Calculated properties

According to r²SCAN, In₄Mg₃Sc [I4/mmm] has an interband imaginary permittivity ε″ at 0.5 eV of 80, an interband imaginary permittivity ε″ at 0.75 eV of 47, an interband imaginary permittivity ε″ at 1 eV of 57, an interband imaginary permittivity ε″ at 1.25 eV of 42, an interband imaginary permittivity ε″ at 1.5 eV of 42 and an interband imaginary permittivity ε″ at 2 eV of 31.

According to r²SCAN, Ag₄Cu₃ [I4/mmm] has a Cu–Cu nearest-neighbor distance of 2.46 Å, a Cu–Ag nearest-neighbor distance of 2.69 Å and an Ag–Ag nearest-neighbor distance of 2.87 Å.

At the r²SCAN level, YPdSb [P63mc] shows an interband imaginary permittivity ε″ at 0.5 eV of 15, an interband imaginary permittivity ε″ at 0.75 eV of 11, an interband imaginary permittivity ε″ at 1 eV of 10, an interband imaginary permittivity ε″ at 1.25 eV of 9.0, an interband imaginary permittivity ε″ at 1.5 eV of 8.7 and an interband imaginary permittivity ε″ at 2 eV of 14.

According to r²SCAN, RhNi₅Co₂ [Pbam] has an electric field gradient (EFG) V_zz at cobalt nuclei of -3.06 ×10²¹ V/m², a (V_xx − V_yy)/V_zz at the Co site of 0.85, an abs(C_Q) for Co of 31.1 MHz, a highest ν_NQR(Co) of 6.14 MHz, an electric field gradient (EFG) V_zz at rhodium nuclei of -1.41 ×10²¹ V/m² and a (V_xx − V_yy)/V_zz at the Rh site of 0.50.

According to r²SCAN, SnGeP₂ [Ima2] has a calculated band gap of 0.0 eV.

At the r2SCAN+rVV10 shifted to the HSE06 gap level, FrMg4Bi2Sb [P4/mmm] shows a calculated optical absorption onset relative to E_g of 0.33 eV, a direct absorption edge (α = 10 μm⁻¹) of 2.57 eV, a direct optical absorption coefficient α at λ = 589 nm of 3.7 per μm and an ideal solar cell efficiency for a 0.5 μm thick absorber with direct absorption only of 27.2 %.

At the r2SCAN+rVV10 level, Bi₃S₄ [R-3m] shows an absorption cross section per unit volume of a small sphere in water from 400 to 700 nm of 5.9 μm²/μm³ and an absorption cross section per unit volume of a small sphere in water from 700 to 1350 nm of 9.0 μm²/μm³.

According to r2SCAN+rVV10, C₅H₉CdClN₂S₃ [P-1] has a H–C nearest-neighbor distance of 1.09 Å, a N–C nearest-neighbor distance of 1.17 Å, a C–S nearest-neighbor distance of 1.63 Å, a N–Cd nearest-neighbor distance of 2.28 Å and a H–Cl nearest-neighbor distance of 2.56 Å.

At the r²SCAN level, FeCuIO₆ [Pc] shows an electric field gradient (EFG) V_zz at iodine nuclei of -3.49 ×10²¹ V/m², a (V_xx − V_yy)/V_zz at the I site of 0.70, an abs(C_Q) for I of 58.0 MHz and a highest ν_NQR(I) of 16.1 MHz.

According to r²SCAN, OsZnYb₂O₆ [C2/m] has a calculated band gap with SOC of 0.00 eV.

According to r²SCAN, klockmannite CuSe [P63/mmc] has a mean Bader atomic volume of copper of 14.8 Å^3 and a mean Bader atomic volume of selenium of 25.0 Å^3.

At the HSE level, EuLiP₄O₁₂ [C2/c] shows a calculated minimum direct band gap of 3.69 eV.

At the r2SCAN+U level, FeVAsO6 [P42nm] shows a formation enthalpy of -1.8 eV/atom.

At the r²SCAN level, Al₄Zn₄La₃ [Immm] shows a number of electrons in occupied 3p states per Al atom of 2.6 and an aluminum 3p band centre (filled states only, Fermi level at zero) of -2.22 eV.

According to r2SCAN+rVV10, C₂₈H₂₂CuN₈O₆ [P-1] has a mean Bader charge on copper atoms of 1.15 e, a mean Bader charge on carbon atoms of 0.34 e, a mean Bader charge on oxygen atoms of -1.25 e, a mean Bader charge on nitrogen atoms of -1.03 e and a mean Bader charge on hydrogen atoms of 0.23 e.

According to r2SCAN+rVV10, La₄GeSb₂ [I-42d] has a number of electrons in occupied 5d states per La atom of 2.1, a lanthanum 5d band centre (filled states only, Fermi level at zero) of -2.09 eV, a number of electrons in occupied 4f states per La atom of 0.1, a lanthanum 4f band centre (filled states only, Fermi level at zero) of -1.59 eV, a number of electrons in occupied 4s states per Ge atom of 1.4 and a germanium 4s band centre (filled states only, Fermi level at zero) of -7.81 eV.